First-principles data

With PBEsol, we obtain for a lone rhodium adatom on Rh(111) (remark: functionals disagree on its spin) a nearest-neighbour distance to Rh at the preferred adsorption site of 2.45 Å, an adatom height at the lowest-energy site, relative to the outermost atom of the clean surface of 1.87 Å, a Bader charge in the most favourable adsorption site of 0.02 e, an absolute Hirshfeld spin moment of the adatom at its most stable site of 0.00 Bohr magnetons and a hcp−fcc hollow-site energy difference of -0.004 eV.